DFT results

Within MACE-MPA-0 (machine-learned potential), SrSiTeO₆ (space group P6̄c2) is found to have a Voigt–Reuss–Hill shear modulus of 50.94 GPa, a Hill-averaged Young's modulus of 132.2 GPa, an elastic stiffness constant C11 of 250.0 GPa, an elastic stiffness constant C12 of 106.6 GPa, an elastic stiffness constant C13 of 42.23 GPa and an elastic stiffness constant C33 of 152.1 GPa.
magnesium selenate (MgSeO₄) (space group I4̄) was studied in MACE-MPA-0+D3(BJ) (machine-learned potential), where its Voigt–Reuss–Hill shear modulus equals 3.52 GPa, its Hill-averaged Young's modulus equals 9.45 GPa, its elastic stiffness constant C11 equals 24.50 GPa, its elastic stiffness constant C12 equals 0.70 GPa, its elastic stiffness constant C13 equals 7.84 GPa and its elastic stiffness constant C33 equals 11.03 GPa.
Zn₆CuCa₂ (space group P3̄m1) was studied in SevenNet-l3i5 (machine-learned potential), where its Voigt–Reuss–Hill shear modulus equals 13.72 GPa, its Hill-averaged Young's modulus equals 38.05 GPa, its elastic stiffness constant C11 equals 69.46 GPa, its elastic stiffness constant C12 equals 42.88 GPa, its elastic stiffness constant C13 equals 51.50 GPa and its elastic stiffness constant C33 equals 80.97 GPa.
Within MACE-MPA-0 (machine-learned potential), ZnLa₂Mg (space group P4/mmm) is found to have a Voigt–Reuss–Hill shear modulus of 20.81 GPa, a Hill-averaged Young's modulus of 53.04 GPa, an elastic stiffness constant C11 of 54.55 GPa, an elastic stiffness constant C12 of 31.73 GPa, an elastic stiffness constant C13 of 32.15 GPa and an elastic stiffness constant C33 of 51.82 GPa.
Within PET-OMAD-S (machine-learned potential), Au₃Na₂KSb₂ (space group R3̄m) is found to have a Voigt–Reuss–Hill shear modulus of 14.52 GPa, a Hill-averaged Young's modulus of 37.44 GPa, an elastic stiffness constant C11 of 49.63 GPa, an elastic stiffness constant C12 of 23.37 GPa, an elastic stiffness constant C13 of 19.90 GPa and an elastic stiffness constant C33 of 42.13 GPa.
Cu2InO4 (space group I41/a) was studied in SevenNet-0 (machine-learned potential), where its Voigt–Reuss–Hill shear modulus equals 46.35 GPa, its Hill-averaged Young's modulus equals 125.2 GPa, its elastic stiffness constant C11 equals 210.4 GPa, its elastic stiffness constant C12 equals 100.5 GPa, its elastic stiffness constant C13 equals 97.41 GPa and its elastic stiffness constant C33 equals 245.8 GPa.
LaInF6 (space group R-3) was studied in SevenNet-l3i5 (machine-learned potential), where its Voigt–Reuss–Hill shear modulus equals 15.37 GPa, its Hill-averaged Young's modulus equals 40.00 GPa, its elastic stiffness constant C11 equals 55.48 GPa, its elastic stiffness constant C12 equals 12.92 GPa, its elastic stiffness constant C13 equals 29.78 GPa and its elastic stiffness constant C33 equals 48.90 GPa.
InIrRuTi (space group F4̄3m) was studied in PET-OMAD-S (machine-learned potential), where its Voigt–Reuss–Hill shear modulus equals 100.1 GPa, its Hill-averaged Young's modulus equals 259.7 GPa, its elastic stiffness constant C11 equals 327.2 GPa, its elastic stiffness constant C12 equals 157.4 GPa, its elastic stiffness constant C44 equals 111.7 GPa and its Hill-averaged Poisson ratio equals 0.298.
Within MACE-MPA-0+D3(BJ) (machine-learned potential), scandium oxysulfide (Sc₂O₂S) (space group P3̄m1) is found to have a Voigt–Reuss–Hill shear modulus of 73.45 GPa, a Hill-averaged Young's modulus of 185.3 GPa, an elastic stiffness constant C11 of 222.8 GPa, an elastic stiffness constant C12 of 91.57 GPa, an elastic stiffness constant C13 of 75.99 GPa and an elastic stiffness constant C33 of 230.8 GPa.
Within SevenNet-l3i5 (machine-learned potential), NbTa₂B₄ (space group Immm) is found to have a Voigt–Reuss–Hill shear modulus of 151.3 GPa, a Hill-averaged Young's modulus of 384.4 GPa, a Hill-averaged Poisson ratio of 0.270, a longitudinal wave velocity of the polycrystalline aggregate of 6.529 km s⁻¹, an isotropic aggregate VS of 3.663 km s⁻¹ and an elastic Debye temperature θD of 554.7 K.
Rb2KInI4 (space group P2/m) was studied in DFT (PBEsol), where its Voigt–Reuss–Hill shear modulus equals 5.69 GPa, its Hill-averaged Young's modulus equals 14.91 GPa, its maximum phonon frequency at Γ (simulation cell) equals 109.8 cm-1, its Hill-averaged Poisson ratio equals 0.309, its longitudinal wave velocity of the polycrystalline aggregate equals 2.313 km s⁻¹ and its isotropic aggregate VS equals 1.216 km s⁻¹.
Within EAM (force field), TaTi₅ (space group P1̄) is found to have a Voigt–Reuss–Hill shear modulus of 34.63 GPa, a Hill-averaged Young's modulus of 94.73 GPa, a Hill-averaged Poisson ratio of 0.368, a longitudinal wave velocity of the polycrystalline aggregate of 5.042 km s⁻¹, an isotropic aggregate VS of 2.306 km s⁻¹ and an elastic Debye temperature θD of 296.0 K.
AgNaTe (space group Cmme) was studied in PET-MAD-S 1.6+D3(BJ) (machine-learned potential), where its Voigt–Reuss–Hill shear modulus equals 7.27 GPa, its Hill-averaged Young's modulus equals 19.34 GPa, its Hill-averaged Poisson ratio equals 0.331, its longitudinal wave velocity of the polycrystalline aggregate equals 2.459 km s⁻¹, its isotropic aggregate VS equals 1.237 km s⁻¹ and its elastic Debye temperature θD equals 132.8 K.
GeSi₃C₃Sn (space group Cm) was studied in PET-OMat-S (machine-learned potential), where its Voigt–Reuss–Hill shear modulus equals 98.57 GPa, its Hill-averaged Young's modulus equals 239.9 GPa, its Hill-averaged Poisson ratio equals 0.217, its empirical Vickers hardness estimate equals 14.88 GPa, its longitudinal wave velocity of the polycrystalline aggregate equals 7.702 km s⁻¹ and its isotropic aggregate VS equals 4.631 km s⁻¹.
Within PET-MAD-S 1.6 (machine-learned potential), Si₅C₂Ge₂Sn (space group R3m) is found to have a Voigt–Reuss–Hill shear modulus of 37.91 GPa, a Hill-averaged Young's modulus of 99.68 GPa, an elastic stiffness constant C11 of 127.0 GPa, an elastic stiffness constant C12 of 40.72 GPa, an elastic stiffness constant C13 of 82.37 GPa and an elastic stiffness constant C33 of 194.6 GPa.
AgGa7 (space group Fm-3m) was studied in PET-OMat-S (machine-learned potential), where its Voigt–Reuss–Hill shear modulus equals 5.79 GPa, its Hill-averaged Young's modulus equals 16.78 GPa, its elastic stiffness constant C11 equals 59.27 GPa, its elastic stiffness constant C12 equals 53.16 GPa, its elastic stiffness constant C44 equals 8.86 GPa and its Hill-averaged Poisson ratio equals 0.449.
Within DFT (PBEsol), K2CaGe2S4 (space group C2/m) is found to have a Voigt–Reuss–Hill shear modulus of 14.52 GPa, a Hill-averaged Young's modulus of 37.36 GPa, a maximum phonon frequency at Γ (simulation cell) of 330.8 cm-1, a Hill-averaged Poisson ratio of 0.287, a longitudinal wave velocity of the polycrystalline aggregate of 4.024 km s⁻¹ and an isotropic aggregate VS of 2.201 km s⁻¹.
Within PET-OMAD-S (machine-learned potential), MoTa₃SiP₃ (space group Amm2) is found to have a Voigt–Reuss–Hill shear modulus of 112.4 GPa, a Hill-averaged Young's modulus of 283.2 GPa, a Hill-averaged Poisson ratio of 0.260, a longitudinal wave velocity of the polycrystalline aggregate of 5.796 km s⁻¹, an isotropic aggregate VS of 3.300 km s⁻¹ and an elastic Debye temperature θD of 440.1 K.
Al₂Ru (space group I4/mmm) was studied in DFT (PBEsol), where its Voigt–Reuss–Hill shear modulus equals 127.1 GPa, its Hill-averaged Young's modulus equals 308.2 GPa, its elastic stiffness constant C11 equals 306.3 GPa, its elastic stiffness constant C12 equals 120.7 GPa, its elastic stiffness constant C13 equals 118.1 GPa and its elastic stiffness constant C33 equals 285.0 GPa.
TiZr₂S₂Se₄ (space group P3m1) was studied in rVV10, where its Voigt–Reuss–Hill shear modulus equals 22.27 GPa, its Hill-averaged Young's modulus equals 55.46 GPa, its elastic stiffness constant C11 equals 108.8 GPa, its elastic stiffness constant C12 equals 25.71 GPa, its elastic stiffness constant C13 equals 12.66 GPa and its elastic stiffness constant C33 equals 43.18 GPa.
ZrZnCuIn (space group F-43m) was studied in PET-MAD-S 1.6 (machine-learned potential), where its Voigt–Reuss–Hill shear modulus equals 30.01 GPa, its Hill-averaged Young's modulus equals 81.68 GPa, its elastic stiffness constant C11 equals 129.0 GPa, its elastic stiffness constant C12 equals 82.22 GPa, its elastic stiffness constant C44 equals 35.46 GPa and its Hill-averaged Poisson ratio equals 0.361.
chalcopyrite cadmium silicon arsenide (space group I4̄2d) was studied in PET-OMAD-S (machine-learned potential), where its Voigt–Reuss–Hill shear modulus equals 31.25 GPa, its Hill-averaged Young's modulus equals 80.82 GPa, its elastic stiffness constant C11 equals 96.35 GPa, its elastic stiffness constant C12 equals 51.99 GPa, its elastic stiffness constant C13 equals 51.08 GPa and its elastic stiffness constant C33 equals 86.50 GPa.
Within optB88-vdW, BaLiAs (space group P6̄m2) is found to have a Voigt–Reuss–Hill shear modulus of 23.95 GPa, a Hill-averaged Young's modulus of 58.67 GPa, an elastic stiffness constant C11 of 75.17 GPa, an elastic stiffness constant C12 of 20.43 GPa and an elastic stiffness constant C13 of 12.43 GPa.
Within DFT (PBEsol), InAl2GaP2Sb2 (space group Pm) is found to have a Voigt–Reuss–Hill shear modulus of 32.20 GPa, a Hill-averaged Young's modulus of 82.40 GPa, a Hill-averaged Poisson ratio of 0.280, an empirical Vickers hardness estimate of 4.862 GPa and a longitudinal wave velocity of the polycrystalline aggregate of 4.884 km s⁻¹.
Hf2IrAl3 (space group R-3m) was studied in MACE-MPA-0 (machine-learned potential), where its Voigt–Reuss–Hill shear modulus equals 81.31 GPa, its Hill-averaged Young's modulus equals 206.3 GPa, its elastic stiffness constant C11 equals 240.8 GPa, its elastic stiffness constant C12 equals 96.43 GPa, its elastic stiffness constant C13 equals 99.14 GPa and its elastic stiffness constant C33 equals 268.7 GPa.
Within DFT (PBEsol), Hg₆CdS₇ (space group R3m) is found to have a Voigt–Reuss–Hill shear modulus of 15.99 GPa, a Hill-averaged Young's modulus of 44.08 GPa, an elastic stiffness constant C11 of 88.09 GPa, an elastic stiffness constant C12 of 49.75 GPa, an elastic stiffness constant C13 of 43.97 GPa and an elastic stiffness constant C33 of 92.99 GPa.
Within DFT (r2SCAN), MnFeCoSn (space group Pmmm) (remark: doubtful) is found to have a Voigt–Reuss–Hill shear modulus of 64.72 GPa, a Hill-averaged Young's modulus of 163.5 GPa, a Hill-averaged Poisson ratio of 0.263, a longitudinal wave velocity of the polycrystalline aggregate of 4.899 km s⁻¹, an isotropic aggregate VS of 2.778 km s⁻¹ and an elastic Debye temperature θD of 379.1 K.
LaKO₂ (space group P6₃/mmc) was studied in MACE-MPA-0 (machine-learned potential), where its Voigt–Reuss–Hill shear modulus equals 33.13 GPa, its Hill-averaged Young's modulus equals 84.60 GPa, its elastic stiffness constant C11 equals 151.8 GPa, its elastic stiffness constant C12 equals 52.25 GPa, its elastic stiffness constant C13 equals 18.95 GPa and its elastic stiffness constant C33 equals 104.1 GPa.
InSb₃STeSe₄ (space group Cm) was studied in PET-OMAD-S+D3(BJ) (machine-learned potential), where its Voigt–Reuss–Hill shear modulus equals 20.92 GPa, its Hill-averaged Young's modulus equals 54.49 GPa, its maximum phonon frequency at Γ (simulation cell) equals 208.9 cm-1, its energy relative to the composition-weighted average of InSb₃STe₅ and InSb₃SSe₅ in their Cm forms equals 0.659 meV/atom and its Hill-averaged Poisson ratio equals 0.303.
BaInAlGe2 (space group P3m1) was studied in MACE-MPA-0 (machine-learned potential), where its Voigt–Reuss–Hill shear modulus equals 16.96 GPa, its Hill-averaged Young's modulus equals 44.94 GPa, its elastic stiffness constant C11 equals 66.80 GPa, its elastic stiffness constant C12 equals 27.55 GPa, its elastic stiffness constant C13 equals 30.28 GPa and its elastic stiffness constant C33 equals 76.98 GPa.
Zn₃CdO₄ (space group P4̄m2) was studied in DFT (PBEsol), where its Voigt–Reuss–Hill shear modulus equals 30.80 GPa, its Hill-averaged Young's modulus equals 85.82 GPa, its elastic stiffness constant C11 equals 192.4 GPa, its elastic stiffness constant C12 equals 82.02 GPa and its elastic stiffness constant C13 equals 124.2 GPa.
Within DFT (PBEsol), tellurium (Te) (space group P3₁21) (at 0.5 GPa) is found to have a Voigt–Reuss–Hill shear modulus of 25.12 GPa, a Hill-averaged Young's modulus of 62.44 GPa, an elastic stiffness constant C11 of 59.56 GPa, an elastic stiffness constant C12 of 15.02 GPa, an elastic stiffness constant C13 of 37.30 GPa and an elastic stiffness constant C33 of 94.03 GPa. Experiment gives Te (P3121) at ambient pressure a C11 of 32.7 GPa (single crystal, 295 K, sound velocity), a C12 of 9 GPa (single crystal, 293 K, ultrasonic), a C13 of 24.9 GPa (single crystal) and a C33 of 70.8 GPa (single crystal). Experiment gives Te (hexagonal, P3121) at ambient pressure a Young's modulus of 41.16 GPa. Experiment gives Te (trigonal, P3121) at ambient pressure a shear modulus of 16 GPa.